Relaxed structures from a DFT study of Zn on Hf's site near the interface of amorphous HfO2 on amorphous In3GaZn2O8

They can include metastable forms and reference structures, such as a clean host or a free molecule. Learned potentials proposed many of the starting structures, and made any amorphous part.

A periodic cell (Ga10Hf39In30O160Zn21, charge +4), relaxed in r2SCAN:
260
Lattice="11 0 0 0 11 0 0 0 26.6804" pbc="T T T"
O 7.919 0.945 0.011
O 5.261 3.341 0.016
In 1.682 9.274 0.295
O 4.345 5.812 0.353
O 5.054 0.002 0.528
Ga 0.785 4.142 0.692
O 3.443 8.292 0.716
O 10.399 5.456 0.893
In 9.634 1.861 0.951
Zn 4.905 1.817 1.107
O 0.253 7.83 1.163
O 7.058 5.471 1.345
Zn 6.929 7.531 1.545
O 7.402 9.647 1.466
In 9.652 9.385 1.807
O 0.529 2.677 1.902
Zn 5.715 4.179 1.881
O 1.88 5.109 1.937
O 0.693 10.247 1.925
Zn 7.156 0.488 2.044
In 1.808 1.001 2.037
In 4.759 9.53 1.984
In 3.599 6.562 2.12
O 8.721 7.463 2.278
O 9.161 0.399 2.44
O 6.392 2.297 2.425
In 8.824 5.232 2.404
Ga 0.66 6.474 2.417
O 3.497 2.173 2.458
O 9.083 3.181 2.821
O 5.329 7.664 2.792
O 3.091 10.45 2.991
Zn 3.022 3.864 3.275
O 4.639 5.006 3.306
O 2.041 7.383 3.282
O 5.785 10.77 3.46
O 10.5 5.812 3.687
Zn 4.228 0.89 3.845
In 1.492 9.286 3.756
Zn 7.566 2.443 3.94
In 10.972 3.475 3.985
O 10.281 9.185 3.954
O 0.657 1.331 4.237
O 7.846 5.593 4.314
In 9.886 0.214 4.491
In 9.13 7.446 4.537
In 5.74 6.501 4.618
O 1.863 3.984 4.785
O 7.937 0.721 4.949
O 7.165 8.048 5.014
In 6.592 9.952 5.272
O 3.484 1.4 5.497
O 3.816 6.909 5.644
O 7.06 3.091 5.744
O 9.812 3.647 5.704
O 1.84 9.35 5.801
Ga 8.136 4.627 5.877
In 1.513 1.167 6.201
In 2.614 5.278 6.216
O 4.703 9.758 6.293
O 6.214 5.431 6.398
O 10.62 0.081 6.507
O 9.874 7.882 6.471
Ga 3.348 8.476 6.505
Ga 4.241 0.449 6.894
Zn 5.512 3.591 6.869
Zn 0.23 9.179 6.91
In 7.651 1.401 6.99
O 7.388 10.354 7.194
O 5.554 1.625 7.42
O 3.84 4.212 7.499
O 8.761 5.289 7.502
O 1.062 5.509 7.541
In 10.581 3.977 7.706
O 2.725 0.34 7.912
O 0.858 2.263 7.925
Ga 9.134 7.051 7.888
O 9.086 2.313 8.135
Zn 6.373 6.065 8.187
O 2.864 8.068 8.254
In 10.363 0.585 8.577
O 7.539 7.551 8.745
O 6.316 4.076 8.816
O 0.494 9.742 8.819
Zn 1.457 6.743 9.003
In 7.024 9.662 9.087
O 10.403 7.021 9.25
Zn 2.159 1.908 9.322
Zn 5.421 1.311 9.434
In 2.643 9.776 9.479
In 4.316 4.462 9.582
O 4.972 10.384 9.59
O 7.284 1.197 9.689
O 9.056 10.05 9.724
In 8.01 3.391 9.76
O 10.057 4.247 9.807
O 5.29 6.421 9.839
O 3.987 2.437 9.887
O 2.643 5.643 10.247
Ga 10.505 8.813 10.225
O 10.481 1.179 10.562
O 2.311 0.436 10.7
O 1.31 7.986 10.666
Ga 9.816 5.919 10.778
In 7.024 7.071 11.018
In 3.786 7.174 11.13
In 8.534 0.562 11.246
O 1.661 2.924 11.213
O 8.026 5.266 11.186
O 6.663 9.112 11.176
O 9.192 7.68 11.314
In 10.604 3.05 11.587
O 3.525 9.143 11.57
Ga 5.138 10.117 11.566
O 8.498 2.688 11.754
Zn 0.837 0.424 11.903
In 3.585 1.929 11.932
O 4.069 4.074 12.09
In 2.037 4.77 12.129
O 10.878 9.699 12.07
O 5.437 0.888 12.222
O 10.88 5.233 12.178
O 5.42 6.758 12.55
In 1.356 8.309 12.774
Zn 8.045 4.199 12.912
In 9.173 8.786 13.105
O 8.159 10.725 13.084
O 10.77 1.484 13.157
O 2.612 6.582 13.167
Ga 5.003 5.097 13.274
O 2.509 0.916 13.469
O 5.205 9.858 13.658
O 6.399 4.069 13.817
O 10.717 7.473 13.866
O 1.196 3.872 13.958
Zn 5.886 8.052 13.99
O 7.741 7.703 14.059
Hf 6.343 0.432 14.242
Zn 3.37 10.333 14.319
O 9.204 4.541 14.424
Hf 10.969 5.557 14.393
Zn 9.699 0.666 14.603
Hf 1.176 1.963 14.713
O 2.228 8.755 14.664
O 4.321 5.294 15.007
O 5.172 1.921 15.095
O 8.046 0.416 15.434
Hf 3.139 6.992 15.353
O 0.445 10.953 15.377
O 10.348 2.383 15.598
Zn 8.29 6.725 15.567
O 4.902 7.975 15.664
Hf 5.794 3.894 15.793
O 1.48 5.907 15.819
O 2.442 2.345 16.208
O 5.824 10.752 16.17
O 9.975 5.935 16.277
O 3.089 10.723 16.252
O 7.45 2.791 16.409
O 6.995 5.416 16.392
Hf 9.213 3.853 16.463
Hf 1.348 9.727 16.681
Hf 4.334 1.171 16.866
O 7.645 7.929 17.056
Hf 5.815 8.931 17.198
O 2.495 7.833 17.269
Hf 7.794 0.916 17.356
O 4.603 3.398 17.354
O 10.801 8.291 17.369
O 0.154 4.072 17.54
Hf 0.665 6.427 17.654
O 9.487 10.694 17.684
Hf 2.068 3.313 17.899
O 9.279 2.115 18.19
O 5.951 1.265 18.337
O 8.642 4.668 18.269
Hf 7.069 6.07 18.348
O 5.318 7.378 18.428
Hf 9.05 8.809 18.352
O 4.493 9.9 18.503
O 7.228 10.018 18.515
O 1.305 10.668 18.468
O 3.367 1.846 18.676
O 2.189 5.182 18.696
O 0.92 2.147 19.115
Hf 10.516 0.558 19.235
O 6.005 4.791 19.308
Hf 10.136 3.67 19.44
Hf 3.6 8.155 19.377
Hf 5.23 2.975 19.46
O 10.708 5.851 19.491
O 8.371 7.179 19.502
O 1.503 7.716 19.732
O 10.03 9.479 20.003
Hf 5.905 10.675 20.039
Hf 2.513 0.682 20.127
O 6.858 2.508 20.512
Hf 1.563 5.768 20.634
O 3.638 6.562 20.633
O 4.553 1.052 20.736
O 9.846 1.946 20.665
O 8.75 4.479 20.733
O 2.735 9.71 20.735
O 5.093 9.022 20.902
O 0.645 0.178 21.012
O 0.515 3.979 21.039
O 4.267 3.687 21.129
Hf 9.335 6.331 21.16
Hf 0.721 9.072 21.204
O 7.356 10.671 21.369
O 2.302 1.913 21.757
O 0.142 6.962 21.872
Hf 0.291 2.129 22.135
Hf 7.57 3.481 22.061
O 8.092 7.616 22.095
Hf 4.419 5.487 22.202
O 6.431 5.199 22.353
O 2.299 5.595 22.529
Hf 3.928 9.126 22.604
Hf 4.158 2.156 22.671
Hf 8.231 9.54 22.654
O 1.992 8.541 22.819
O 10.247 9.399 22.805
O 4.196 0.039 23.124
O 8.826 5.284 23.096
O 8.926 2.392 23.18
O 6.22 2.364 23.272
O 4.825 7.344 23.253
O 4.107 4.054 23.644
Hf 7.254 6.59 23.745
O 0.657 0.633 23.75
O 0.518 3.213 23.818
Hf 1.391 6.826 23.804
O 7.193 8.68 24.206
O 8.626 10.842 24.317
Zn 9.846 4.132 24.533
Hf 7.602 1.702 24.648
O 3.287 1.871 24.617
Hf 10.552 10.235 24.703
O 10.935 5.921 24.828
O 3.794 9.181 24.838
O 6.146 0.225 24.954
O 5.776 5.793 25.003
O 2.853 6.273 25.056
O 0.622 8.484 25.249
Hf 4.128 0.108 25.262
Hf 1.191 1.917 25.278
O 8.068 3.526 25.383
O 8.333 6.496 25.512
Hf 3.877 4.35 25.619
Hf 4.521 7.387 25.593
Hf 7.319 9.852 26
O 10.842 0.572 26.215
O 10.611 3.133 26.19
Zn 7.101 4.934 26.186
Hf 10.113 7.058 26.217
O 2.18 3.546 26.296
O 9.298 9.102 26.264
O 2.397 0.298 26.523
O 6.085 8.281 26.593

A periodic cell (Ga10Hf39In30O160Zn21), relaxed in r2SCAN:
260
Lattice="11 0 0 0 11 0 0 0 26.6804" pbc="T T T"
O 5.253 3.339 0.018
O 4.346 5.834 0.347
In 1.704 9.28 0.273
O 5.089 10.99 0.514
Ga 0.813 4.11 0.713
O 3.451 8.298 0.734
In 9.642 1.863 0.935
O 10.473 5.426 0.937
Zn 4.956 1.799 1.104
O 0.351 7.829 1.148
O 7.041 5.405 1.362
Zn 6.931 7.471 1.449
O 7.422 9.645 1.474
O 8.836 7.381 1.777
In 9.642 9.402 1.782
O 0.573 2.656 1.937
Zn 5.734 4.129 1.949
O 0.696 10.245 1.926
In 1.851 0.982 1.995
O 1.919 5.088 1.958
In 4.817 9.515 1.966
Zn 7.193 0.477 2.099
In 3.621 6.553 2.125
O 9.201 0.414 2.449
O 6.404 2.284 2.447
In 8.849 5.242 2.375
Ga 0.691 6.466 2.4
O 3.53 2.159 2.457
O 9.111 3.192 2.799
O 5.375 7.636 2.764
O 3.115 10.426 2.964
Zn 3.031 3.845 3.273
O 4.643 5.003 3.33
O 2.069 7.358 3.305
O 5.794 10.744 3.481
O 10.5 5.896 3.686
In 1.51 9.271 3.719
Zn 4.239 0.866 3.843
Zn 7.616 2.452 3.934
O 10.255 9.13 3.91
In 10.986 3.419 3.984
O 0.666 1.296 4.267
O 7.886 5.62 4.277
In 9.905 0.171 4.493
In 5.777 6.513 4.606
In 9.212 7.402 4.62
O 1.864 3.971 4.776
O 7.965 0.71 4.939
O 7.247 8.077 4.892
In 6.623 9.947 5.273
O 3.484 1.36 5.493
O 3.837 6.901 5.643
O 7.054 3.096 5.707
O 9.809 3.666 5.67
O 1.842 9.317 5.772
Ga 8.112 4.637 5.866
In 1.522 1.139 6.223
In 2.607 5.27 6.212
O 4.728 9.725 6.291
O 6.276 5.479 6.369
O 10.626 0.043 6.51
O 9.891 7.906 6.529
Ga 3.356 8.463 6.5
Ga 4.249 0.418 6.893
Zn 5.503 3.595 6.868
In 7.63 1.411 6.964
Zn 0.283 9.169 6.953
O 7.42 10.345 7.189
O 5.555 1.589 7.41
O 3.83 4.234 7.5
O 8.789 5.298 7.48
O 1.027 5.515 7.491
In 10.578 3.969 7.686
O 2.728 0.301 7.899
O 0.849 2.245 7.923
Ga 9.139 7.045 7.928
O 9.073 2.317 8.094
Zn 6.362 6.058 8.175
O 2.855 8.08 8.243
In 10.317 0.573 8.564
O 7.531 7.549 8.744
O 6.325 4.075 8.808
O 0.491 9.748 8.843
Zn 1.475 6.726 8.975
In 7.019 9.665 9.085
Zn 2.134 1.918 9.346
O 10.408 7.011 9.277
Zn 5.41 1.302 9.421
In 2.638 9.78 9.503
In 4.31 4.455 9.568
O 4.968 10.371 9.589
O 7.278 1.188 9.701
O 9.048 10.02 9.723
In 8.011 3.35 9.755
O 10.046 4.229 9.805
O 5.273 6.422 9.831
O 3.98 2.435 9.885
O 2.646 5.638 10.238
Ga 10.508 8.79 10.243
O 10.43 1.187 10.528
O 2.309 0.437 10.729
O 1.338 8.012 10.69
Ga 9.802 5.897 10.78
In 7.011 7.056 11.007
In 3.762 7.18 11.123
O 1.651 2.944 11.196
O 8.006 5.248 11.173
O 6.65 9.09 11.168
In 8.521 0.547 11.252
O 9.167 7.652 11.33
In 10.6 3.022 11.599
O 3.546 9.146 11.593
Ga 5.15 10.12 11.568
O 8.488 2.678 11.769
Zn 0.77 0.378 11.851
In 3.561 1.911 11.929
O 4.061 4.068 12.091
In 2.029 4.775 12.115
O 10.813 9.681 12.071
O 5.433 0.884 12.231
O 10.87 5.228 12.18
O 5.404 6.756 12.549
In 1.348 8.333 12.779
Zn 8.046 4.197 12.912
In 9.138 8.783 13.104
O 8.088 10.693 13.059
O 10.812 1.492 13.158
O 2.596 6.583 13.173
Ga 4.985 5.095 13.272
O 2.601 0.974 13.557
O 5.216 9.85 13.681
O 6.396 4.089 13.816
O 10.715 7.488 13.871
O 1.223 3.908 13.965
Zn 5.876 8.04 13.998
O 7.729 7.689 14.077
Hf 6.357 0.426 14.234
Zn 3.385 10.355 14.34
O 9.208 4.559 14.417
Hf 10.973 5.574 14.389
Zn 9.77 0.69 14.67
Hf 1.191 2.005 14.697
O 2.245 8.763 14.662
O 4.309 5.296 15.005
O 5.193 1.926 15.108
O 8.071 0.451 15.409
Hf 3.135 6.995 15.354
O 0.48 10.936 15.384
Zn 8.286 6.713 15.585
O 10.421 2.405 15.657
O 4.899 7.975 15.681
Hf 5.804 3.901 15.795
O 1.483 5.917 15.831
O 2.456 2.359 16.232
O 5.857 10.764 16.191
O 9.99 5.943 16.265
O 3.115 10.714 16.286
O 7.469 2.812 16.396
Hf 9.254 3.847 16.447
O 6.94 5.457 16.395
Hf 1.366 9.732 16.691
Hf 4.34 1.194 16.872
O 7.645 7.944 17.063
Hf 5.814 8.938 17.215
Hf 7.79 0.922 17.338
O 2.499 7.836 17.278
O 4.623 3.409 17.357
O 10.799 8.291 17.385
O 0.16 4.112 17.58
Hf 0.655 6.42 17.671
O 9.477 10.693 17.675
Hf 2.056 3.324 17.916
O 9.262 2.109 18.207
O 8.636 4.666 18.227
O 5.954 1.284 18.34
Hf 7.08 6.047 18.362
O 5.312 7.396 18.445
Hf 9.046 8.81 18.361
O 4.494 9.912 18.524
O 7.225 10.027 18.534
O 1.298 10.672 18.477
O 3.37 1.868 18.69
O 2.197 5.197 18.717
O 0.916 2.145 19.115
Hf 10.502 0.574 19.232
O 5.977 4.819 19.323
Hf 10.09 3.687 19.44
Hf 3.604 8.159 19.394
Hf 5.241 3.002 19.479
O 10.693 5.872 19.508
O 8.361 7.188 19.512
O 1.496 7.727 19.745
O 10.016 9.497 20.007
Hf 5.898 10.699 20.05
Hf 2.5 0.696 20.13
O 6.834 2.501 20.542
O 4.533 1.056 20.746
O 9.839 1.954 20.663
O 8.724 4.497 20.723
Hf 1.538 5.778 20.655
O 3.627 6.584 20.666
O 2.72 9.722 20.747
O 5.079 9.04 20.916
O 0.631 0.188 21.012
O 0.498 3.991 21.037
O 4.256 3.703 21.147
Hf 9.308 6.331 21.192
Hf 0.706 9.081 21.208
O 7.338 10.675 21.386
O 2.291 1.923 21.756
O 0.116 6.976 21.887
Hf 0.277 2.147 22.135
Hf 7.553 3.506 22.062
O 8.053 7.63 22.097
Hf 4.391 5.499 22.241
O 6.397 5.219 22.372
O 2.26 5.623 22.551
Hf 3.895 9.137 22.607
Hf 4.154 2.168 22.677
Hf 8.217 9.546 22.669
O 1.961 8.551 22.828
O 10.233 9.403 22.803
O 4.19 0.041 23.122
O 8.812 5.335 23.103
O 8.91 2.415 23.161
O 6.2 2.388 23.283
O 4.784 7.371 23.276
O 0.642 0.645 23.74
O 4.064 4.059 23.663
O 0.517 3.224 23.814
Hf 7.261 6.593 23.772
Hf 1.335 6.844 23.846
O 7.207 8.688 24.225
O 8.624 10.866 24.305
Zn 9.844 4.184 24.533
Hf 7.602 1.726 24.637
O 3.271 1.857 24.606
Hf 10.541 10.243 24.704
O 6.144 0.237 24.934
O 10.886 5.962 24.899
O 3.741 9.202 24.852
O 5.748 5.798 24.997
O 2.813 6.293 25.07
Hf 4.137 0.118 25.26
Hf 1.179 1.937 25.259
O 0.612 8.512 25.252
O 8.068 3.522 25.397
Hf 3.883 4.371 25.64
O 8.286 6.49 25.559
Hf 4.497 7.402 25.592
Hf 7.3 9.892 26.023
O 10.863 0.568 26.211
O 10.632 3.127 26.214
Zn 7.045 4.886 26.193
O 9.301 9.148 26.242
O 2.2 3.534 26.305
Hf 10.033 7.084 26.327
O 2.419 0.313 26.547
O 6.037 8.328 26.571
O 7.929 0.954 26.677

A periodic cell (Ga10Hf39In30O160Zn21, charge -1, net moment 1 μB), relaxed in r2SCAN:
260
Lattice="11 0 0 0 11 0 0 0 26.6804" pbc="T T T"
O 4.347 5.802 0.345
In 1.701 9.267 0.28
O 5.073 10.971 0.49
Ga 0.814 4.09 0.719
O 3.456 8.284 0.732
In 9.647 1.847 0.935
O 10.491 5.42 0.934
Zn 5.043 1.787 1.082
O 0.348 7.827 1.139
O 7.065 5.304 1.323
Zn 6.902 7.379 1.389
O 7.402 9.691 1.464
O 8.824 7.361 1.692
In 9.608 9.391 1.786
O 0.692 10.242 1.922
In 1.876 0.97 1.972
O 0.595 2.642 1.952
Zn 5.768 4.098 2.021
O 1.923 5.079 1.959
In 4.863 9.502 1.966
In 3.623 6.537 2.121
Zn 7.221 0.441 2.287
O 3.563 2.151 2.421
In 8.864 5.249 2.363
Ga 0.693 6.463 2.388
O 9.232 0.415 2.456
O 6.408 2.269 2.475
O 5.39 7.603 2.746
O 9.131 3.194 2.788
O 3.125 10.412 2.937
Zn 3.03 3.821 3.258
O 4.637 4.993 3.339
O 2.072 7.356 3.293
O 5.772 10.706 3.545
O 10.505 5.91 3.683
In 1.517 9.27 3.707
Zn 4.232 0.862 3.833
Zn 7.659 2.485 3.941
O 10.251 9.114 3.904
In 10.991 3.404 3.988
O 0.673 1.288 4.285
O 7.887 5.614 4.256
In 9.92 0.157 4.498
In 5.78 6.513 4.609
In 9.221 7.388 4.636
O 1.872 3.953 4.771
O 7.974 0.698 4.924
O 7.258 8.074 4.887
In 6.626 9.928 5.315
O 3.482 1.334 5.493
O 3.831 6.893 5.644
O 7.047 3.097 5.696
O 9.799 3.67 5.662
O 1.843 9.302 5.767
Ga 8.088 4.648 5.87
In 1.522 1.144 6.234
In 2.599 5.258 6.212
O 4.735 9.698 6.34
O 6.296 5.502 6.364
O 10.631 0.035 6.519
O 9.887 7.912 6.542
Ga 3.351 8.448 6.508
Ga 4.247 0.404 6.899
In 7.624 1.421 6.94
Zn 5.488 3.587 6.874
Zn 0.291 9.165 6.958
O 7.453 10.348 7.203
O 5.558 1.562 7.416
O 3.81 4.227 7.505
O 8.791 5.298 7.483
O 1.009 5.52 7.478
In 10.569 3.971 7.677
O 2.724 0.299 7.906
O 0.84 2.246 7.93
Ga 9.133 7.045 7.936
O 9.061 2.313 8.092
Zn 6.35 6.062 8.169
O 2.844 8.077 8.254
In 10.302 0.568 8.565
O 6.319 4.074 8.812
O 7.526 7.554 8.753
O 0.487 9.746 8.851
Zn 1.467 6.718 8.967
In 7.017 9.677 9.095
O 10.405 7.012 9.284
Zn 5.405 1.303 9.42
Zn 2.127 1.921 9.354
In 2.63 9.784 9.509
In 4.3 4.454 9.556
O 4.961 10.369 9.6
O 7.271 1.182 9.72
O 9.046 10.018 9.737
In 8.006 3.344 9.754
O 10.04 4.227 9.807
O 5.263 6.425 9.825
O 3.977 2.434 9.893
O 2.638 5.636 10.24
Ga 10.507 8.787 10.251
O 10.424 1.19 10.524
O 2.307 0.437 10.741
O 1.338 8.012 10.702
Ga 9.796 5.896 10.781
In 7.004 7.057 10.999
In 3.751 7.186 11.109
O 1.646 2.949 11.198
O 7.999 5.251 11.171
O 6.643 9.089 11.177
In 8.523 0.551 11.261
O 9.162 7.651 11.335
In 10.597 3.022 11.6
O 3.542 9.145 11.608
Ga 5.144 10.122 11.572
O 8.485 2.683 11.773
Zn 0.76 0.379 11.855
In 3.553 1.91 11.938
O 4.05 4.067 12.101
In 2.023 4.778 12.118
O 10.805 9.681 12.074
O 5.425 0.883 12.241
O 10.864 5.233 12.183
O 5.39 6.756 12.544
In 1.349 8.344 12.786
Zn 8.048 4.208 12.91
In 9.131 8.786 13.105
O 8.076 10.694 13.062
O 10.808 1.498 13.162
O 2.579 6.582 13.193
Ga 4.979 5.096 13.272
O 2.598 0.988 13.576
O 5.208 9.85 13.689
O 6.395 4.091 13.806
O 10.713 7.502 13.878
O 1.216 3.918 13.97
Zn 5.867 8.039 13.991
O 7.721 7.69 14.073
Hf 6.355 0.42 14.239
Zn 3.379 10.367 14.349
O 9.201 4.585 14.417
Hf 10.975 5.588 14.392
Zn 9.765 0.705 14.685
Hf 1.172 2.019 14.708
O 2.244 8.767 14.675
O 4.311 5.294 15.008
O 5.194 1.928 15.102
O 8.069 0.433 15.419
Hf 3.133 6.99 15.358
O 0.471 10.931 15.384
Zn 8.285 6.713 15.578
O 10.417 2.411 15.679
O 4.896 7.972 15.679
Hf 5.816 3.895 15.786
O 1.482 5.916 15.846
O 2.447 2.383 16.242
O 5.843 10.766 16.194
O 9.996 5.953 16.265
O 3.102 10.732 16.295
O 7.481 2.803 16.389
Hf 9.252 3.864 16.442
O 6.946 5.453 16.386
Hf 1.357 9.737 16.685
Hf 4.34 1.208 16.872
O 7.641 7.944 17.054
Hf 5.81 8.935 17.212
Hf 7.791 0.92 17.347
O 2.505 7.838 17.289
O 4.654 3.395 17.351
O 10.796 8.291 17.385
O 0.132 4.106 17.602
Hf 0.643 6.42 17.684
O 9.48 10.687 17.68
Hf 2.013 3.317 17.933
O 8.619 4.648 18.222
O 5.953 1.282 18.346
O 9.23 2.078 18.285
Hf 7.083 6.027 18.36
O 5.301 7.398 18.436
Hf 9.038 8.805 18.355
O 4.481 9.911 18.525
O 7.221 10.022 18.527
O 1.283 10.669 18.479
O 3.356 1.876 18.687
O 2.187 5.19 18.717
O 0.885 2.129 19.139
Hf 10.48 0.562 19.259
O 5.947 4.84 19.325
Hf 3.589 8.148 19.37
Hf 5.241 3.015 19.476
Hf 10.044 3.684 19.458
O 10.674 5.867 19.513
O 8.35 7.187 19.503
O 1.472 7.721 19.726
O 9.997 9.497 20.015
Hf 5.894 10.692 20.049
Hf 2.509 0.665 20.103
O 6.828 2.533 20.546
O 4.535 1.044 20.735
O 8.713 4.507 20.739
Hf 1.517 5.782 20.656
O 3.603 6.591 20.668
O 2.721 9.695 20.732
O 9.833 1.947 20.751
O 5.088 9.039 20.92
O 0.648 0.173 21.014
O 0.508 3.992 21.025
O 4.258 3.706 21.153
Hf 9.286 6.346 21.204
Hf 0.7 9.07 21.204
O 7.345 10.703 21.374
O 2.321 1.914 21.716
O 0.103 6.982 21.884
Hf 0.358 2.157 22.117
Hf 7.483 3.569 22.058
O 8.01 7.652 22.071
Hf 4.357 5.505 22.246
O 6.365 5.253 22.368
O 2.234 5.631 22.554
Hf 3.888 9.13 22.595
Hf 4.163 2.161 22.676
Hf 8.214 9.555 22.651
O 1.949 8.552 22.819
O 10.227 9.395 22.797
O 4.174 0.031 23.114
O 8.796 5.4 23.093
O 8.883 2.533 23.215
O 6.178 2.372 23.263
O 4.769 7.375 23.28
O 0.644 0.648 23.735
O 4.041 4.057 23.658
O 0.543 3.224 23.801
Hf 7.254 6.626 23.779
Hf 1.322 6.857 23.859
O 7.236 8.706 24.228
O 8.633 10.918 24.243
Zn 9.902 4.225 24.47
Hf 7.555 1.671 24.645
O 3.267 1.851 24.596
Hf 10.533 10.247 24.697
O 3.713 9.19 24.847
O 6.124 0.202 24.917
O 10.868 5.974 24.901
O 5.731 5.795 24.983
O 2.794 6.284 25.072
O 0.605 8.523 25.247
Hf 4.112 0.103 25.257
Hf 1.17 1.934 25.267
O 8.094 3.537 25.259
Hf 3.893 4.343 25.638
O 8.257 6.476 25.572
Hf 4.473 7.393 25.595
Zn 7.003 4.835 26.146
Hf 7.274 9.897 26.07
O 10.855 0.559 26.204
O 10.638 3.118 26.218
O 9.281 9.166 26.223
O 2.215 3.51 26.319
Hf 9.996 7.09 26.344
O 2.402 0.307 26.53
O 7.93 1.019 26.611
O 5.326 3.297 26.603
O 6.026 8.31 26.551
